With binary-encounter-Bethe (BEB) theory on G0W0 levels//ωB97X-D3(BJ), we obtain for gaseous MgMe2 (name: dimethylmagnesium) (remark: this method missed its lab check) a maximum total electron-impact ionization cross section of 10.2 Å². With TASK, we obtain for a Si dangling bond (backed by two N and one O) with added S near the interface of SiO2 on Si3N4 (0.7 Å into the amorphous Si3N4 from interface 2) (remark: one site in one model; one charge is only metastable; a lower structure may be missing; the passivant also bonds to other atoms; a nearby site is lower; a lower state of another sort isn't counted; the same calculation in HSE06 missed its lab check) a thermodynamic transition level ε(+1/0) relative to the valence band maximum of amorphous Si3N4 of -1.02 eV. Calculations on the reaction Al(CH3CH(CH2)CH3)2(CH3)* → Al(CH3CH(CH2)CH3)2* + CH3* on Al-terminated D023-ZrAl3(110) with harmonic transition-state theory on optB88-vdW//rev-vdW-DF2 (remark: the same calculation in rev-vdW-DF2 missed its lab check on barriers) yield a 200 °C forward rate constant, log10(k/s⁻¹) of 12.6, a 300 °C forward rate constant, log10(k/s⁻¹) of 12.7, a 400 °C forward rate constant, log10(k/s⁻¹) of 12.7, a log10 of the backward rate constant in site⁻¹ s⁻¹ at 300 °C and unit coverages of 10.4 and a common logarithm of the reaction probability per molecule striking the surface from the gas at 300 °C of 0.0. With HSE06, we obtain for V_Al near the Al0.25Ga0.75N/GaN(0001) interface, with the Al0.25Ga0.75N pseudomorphic (6.1 Å into the Al0.25Ga0.75N from interface 2, the N face, (000-1), of GaN against Al0.25Ga0.75N, at a site bonded to 4 N) (remark: one site in one model; the defect moves or rebonds away from this site; this method missed its lab check) an isotropic 14N hyperfine parameter at the most spin-polarized atom in charge state +2 of 66.8 MHz. Calculations on Ta migration by the vacancy mechanism in IrSi [Pnma] (on Ir's site, paired with a vacancy of Ir, axes b < a < c) with PBEsol on r²SCAN geometries (remark: not checked against measurements; an upper bound; activation energies built on it missed their lab check) yield an Em along [010] of 3.34 eV, an upper bound on Em for in-plane migration in (100) of 3.72 eV, an upper bound on the migration barrier for three-dimensional diffusion of 3.78 eV and a maximum saddle-point energy of the dopant-moving jumps, with the lowest dopant–vacancy pair as zero of 3.34 eV. Calculations on a 3-atom Bi nanocluster on the hydroxylated α-Al2O3(0001) surface carrying 15.3 bridging OH per nm² (unreacted with the surface) with r²SCAN+rVV10 (remark: this method missed its lab check; the flat form isn't level) yield a total energy difference, heaped or upright configuration minus flat-lying configuration of 0.43 eV. Calculations on the aqueous cleavage of the Sn-O bond of Sn(OH)3-OGa(OH)2(H2O) (a cluster model of an oxide of In, Ga, Zn or Sn, such as IGZO or ITO) by HF (3 further explicit waters, etchant at 1 mol/L, a path on which the metal first binds the new group) with ωB97M-V/C-PCM//B3LYP-D4 (remark: this method missed its lab check; the change with temperature is unreliable; the metal has fewer neighbors than in many solids, so may react far more easily than its film; the metal may hold too few waters; ωB97M-V's barriers on metals are below measured ones; forms with a further bridge, which can be much lower, were left out) yield a base-10 logarithm of the per-bond Eyring rate in s⁻¹ at 80 °C and an etchant concentration of 1 mol L⁻¹ of 3.9. Calculations on a shorted MIM capacitor with a wurtzite Al0.86B0.14N(0001) dielectric and Ta(111) electrodes (8 cation planes thick, ordered alloy with zigzag chains of the rarer cation, bcc Ta strained to fit the film, single domain) with TASK on r²SCAN+rVV10 geometries (remark: the same calculation in r2SCAN+rVV10 missed its lab check; an electrode reconstructed; an interface reacted; includes any change in the interface's bonding) yield a ΔΦB for electrons (P away from electrode − P toward electrode) of 0.37 eV. Calculations on a gain peak (mostly the Ge-H stretch of GeH3 bonded to Si; the lower in wavenumber of 2 such) in the infrared difference spectrum (after less before, reacting groups only, field normal to the surface, 20 cm-1 line width) of the step GeH4(g) → GeH3* + H* (at the two atoms of one dimer (bare Si and bare Sn)) on clean Si(001)-2×1 (2.4 nm² cell) with r²SCAN+rVV10 (remark: the product may have lower forms) yield a harmonic vibrational frequency of 2100 cm-1. Calculations on an O atom (bonded to H and C, and to Hf of the surface; donating an H bond to Cl) of intact adsorbed MeOH on Cl-covered m-HfO2(-111) surface with 2.3 nm⁻² terminal and 6.9 nm⁻² bridging Cl (coverage 0.76 per nm²) with r²SCAN on r²SCAN+rVV10 geometries yield a Bader atomic charge q(O) in the electronic ground state of -1.25 e, a Bader atomic charge q(O) in the core-hole final state, hole charge counted of -0.79 e and an adsorbate's uptake of Bader electrons in response to core ionisation (overstates the charge transfer) of 0.20. Calculations on aluminum arsenide [F-43m] (in compression along [100], other stresses relaxed) with r2SCAN yield an ε_trans along [010] at ε_axial = −0.8% of 0.3 %, an ε_trans along [010] at ε_axial = −2% of 0.7 %, an ε_trans along [010] at ε_axial = −4% of 1.4 %, an ε_trans along [010] at ε_axial = −6% of 2.1 %, an ε_trans along [010] at ε_axial = −8% of 2.9 % and an ε_trans along [010] at ε_axial = −10% of 3.7 %. Calculations on the aqueous equilibrium [TeO(OH)2(H2O)] + H2O2 ⇌ [Te(HO2)(OH)3] + H2O (ligand, in any protonation state: peroxide) with ωB97M-V/C-PCM//B3LYP-D4 with no outer waters (remark: not checked against measurements, and ωB97M-V/SMD's mean absolute error on binding constants is 9.3 log units) yield a logarithm of the equilibrium constant (log_10 K) at 25 °C of 0.2. With ωB97M-V//r²SCAN+rVV10, we obtain for the reaction Ti(OiPr)4 → Ti(OiPr)3* + OiPr* (dissociative adsorption) on clean ZnO(10-10) surface (wurtzite, B4) (1.34 nm² cell) (remark: not checked against measurements) an adsorption energy before reaction (negative if bound) of -3.83 eV, a reaction energy from separated reactants to product of -2.99 eV and an energy of reaction from isolated reactants to product, at the best site identified of -3.71 eV. With DLPNO-CCSD(T)/CBS//B3LYP-D4 plus ωB97M-V/SMD solvation, we obtain for Si–Si bond rupture in aqueous medium with OH⁻ as the etching species (silicon represented by the cluster Si(SiH3)2(OH)–SiH3) (2 further explicit waters, etchant at 1 mol/L, associative path) (remark: this method missed its lab check; the change with temperature is unreliable) a base-10 logarithm of the per-bond Eyring rate in s⁻¹ at 80 °C and an etchant concentration of 1 mol L⁻¹ of 3.1. With r2SCAN, we obtain for Be-doped wurtzite ZnO with Be on 8.33% of cation sites ((0001) film at +3% biaxial strain, one quasi-random Zn44Be4O48 cell) (remark: not checked against measurements) a κ⊥ (static, perpendicular to c, fixed strain) of 9.54 and a static relative permittivity εr along c at constant strain of 10.41. Calculations on antisite Si on the N sublattice paired with a substitutional Mg impurity at the Si site (Si_N–Mg_Si) in beta-silicon nitride (on the N site with 3 Si neighbours at a mean 1.74 Å, net spin 0 μB at charge +3 and 1 μB at charge +2) with DD-r²SCAN (remark: it has rearranged away from the named sites) yield a configuration-coordinate difference ΔQ between the q = +3 and q = +2 equilibrium geometries of 5.42 amu^½ Å and a maximum ionic displacement between the +3 and +2 charge states of 1.02 Å. Calculations on a Ga atom (neighbours O at 1.85, 1.86, 1.89 and 1.91 Å; nearest metal Ga at 3.07 Å; 6.69 Å from the defect) at an O vacancy holding one H (charge 0; as H on metal; the missing O was bonded to 1 In and 2 Ga; nearest metals Ga at 1.7 Å, Ga at 1.9 Å, Ga at 3.0 Å, Ga at 3.2 Å and In at 3.3 Å) in amorphous ternary oxide containing indium and gallium in a mole ratio of 1 to 2 with r2SCAN (remark: not checked against measurements; a learned potential made the glass; it may ionize in a larger cell; this method's Ga and In couplings were 30 to 70% too small in two measured radicals; the isotropic part lacks core polarization; this form is never the stable one in HSE06) yield a ⁶⁹Ga Fermi-contact hyperfine constant of 162 MHz, a ⁶⁹Ga hyperfine tensor eigenvalue closest to zero of 158 MHz, a principal ⁶⁹Ga hyperfine coupling constant of intermediate magnitude of 159 MHz and a ⁶⁹Ga HFC tensor principal value of greatest magnitude of 168 MHz. Calculations on the reaction GeH3SiH3(g) + H* → SiH3* + GeH4(g) (exchange with a surface group; the molecule's Si atom gives one of its own H atoms to the leaving group, and takes the surface's) at a surface Ge atom on H/Ge(001)-(2×1) (2.56 nm² cell) with r²SCAN+rVV10 yield a length of the newly formed Si-Ge bond in the product of 2.37 Å and a length of the newly formed Si-H bond in the product of 1.49 Å. Calculations on the reaction O-Al(NMe2)2* + NH3 → O-Al(NH2)(NMe2)* + HNMe2 (co-reactant's ligand exchange; following O-H* + Al(NMe2)3 → O-Al(NMe2)2* + HNMe2; the grafted Al is bonded to one O and one OH of the surface) on α-cristobalite SiO2(101) with 4.9 single silanols per nm² (1.63 nm² cell) with rev-vdW-DF2//r²SCAN+rVV10 (remark: r2SCAN+rVV10 missed its lab check on barriers; a higher saddle may lie on the way; the path ends above the lowest product, and the step's own rise may be far lower; the saddle covers only a later part of the step) yield an overall ΔE‡ including the desorption step (greatest rise from any state to any that follows it) of 1.79 eV. Calculations on gaseous Mo(C5H4tBu)2H2 (from the crystal with space group P-1, 2 formula units per primitive cell) with rev-vdW-DF2 yield a harmonic wavenumber of the lowest-frequency vibrational mode of 26 cm-1. With optB86b-vdW on r²SCAN geometries, we obtain for Re migration by the vacancy mechanism in Ni2Si [Pnma] (on Ni's site, paired with a vacancy of Ni, axes b < a < c, rich limits set by the pure elements or spontaneous vacancies, ignoring other compounds) (remark: the same calculation in r2SCAN missed its lab check; diffusion in real samples may be far faster) a diffusion activation energy at the equilibrium vacancy concentration under Ni-rich conditions of 2.80 eV and a diffusion activation energy at the equilibrium vacancy concentration under Si-rich conditions of 1.99 eV. With optB88-vdW//rev-vdW-DF2, we obtain for P(CH3)2 adsorbed on Al/Cu-terminated θ-CuAl2 (101) slab (remark: the same calculation in rev-vdW-DF2 missed its lab check) a reaction energy to form it from the gases CH4, PH3 and H2 of -0.21 eV. Calculations on a polar tetragonal (P4mm) BaTiO3(001) slab between the (001) faces of two short-circuited platinum electrodes (17 cation planes thick, ending in BaO, fcc Pt strained to fit the film, abrupt single-domain model, with Sr in place of all the outermost cations at its top interface, polarized toward the top interface) with r²SCAN+rVV10 (remark: not checked against measurements) yield a top-interface CBO shift from the stoichiometric-interface value of -0.49 eV. With r2SCAN, we obtain for an extra C atom in amorphous TaN (in one cell, at the most stable site, with nearby atoms Ta 2.09, Ta 2.16, Ta 2.20, Ta 2.22, Ta 2.31, Ta 2.40 Å away) (remark: a most stable site has a host atom moved to another place, and a lower one may have been missed; a learned potential made the glass) a C vibrational frequency (frozen host, lowest of three modes) of 507 cm-1, a second-highest of the three vibrational frequencies of C in the frozen host of 648 cm-1 and a highest of the three normal-mode frequencies of carbon in a rigid host of 731 cm-1.